r2SCAN+U gives MoWCa2O6 (C2/m) a magnetisation of 0.19 T.
r2SCAN gives In3TaTi6 (P21/m) a magnetisation of 0.14 T and a spin polarisation at Fermi level of -6 %.
r2SCAN predicts that Cu2NpLiP2 (P-3m1) has a magnetisation of 0.51 T and a spin polarisation at Fermi level of 65 %.
r2SCAN+U gives V2NaCl6 (C2/m) a magnetisation of 0.28 T and a spin polarisation at Fermi level of 100 %.
r2SCAN predicts that Pt8Ni4Y (I4/mmm) has a magnetisation of 0.34 T and a spin polarisation at Fermi level of -68 %.
r2SCAN+U gives Th3Ce3O11 (Pm) a magnetisation of 0.090 T and a spin polarisation at Fermi level of 100 %.
r2SCAN gives RhKIO6 (P312) a magnetisation of 0.084 T.
r2SCAN predicts that Y2Ni15Ga2 (R-3m) has a magnetisation of 0.30 T and a spin polarisation at Fermi level of -49 %.
r2SCAN predicts that AcCu3Li4F12 (Im-3) has a magnetisation of 0.11 T and a spin polarisation at Fermi level of -100 %.
r2SCAN gives PdMnLaSi2 (I-4m2) a magnetisation of 0.51 T and a spin polarisation at Fermi level of 21 %.
r2SCAN+rVV10 gives C30H24Cl2CuN4O2 (P-1) a magnetisation of 0.018 T.
r2SCAN+rVV10 gives C6H12CuN6O10 (P-1) a magnetisation of 0.037 T.
r2SCAN predicts that CsBaC2O6 (C2/c) has a magnetisation of 0.063 T and a spin polarisation at Fermi level of -100 %.
r2SCAN+rVV10 predicts that CeK3P2S8 (P21/c) has a magnetisation of 0.032 T.
r2SCAN+U predicts that Li2CaNpCl8 (P-1) has a magnetisation of 0.11 T.
r2SCAN predicts that Ag2RuLa6 (P21/c) has a magnetisation of 0.030 T and a spin polarisation at Fermi level of 3 %.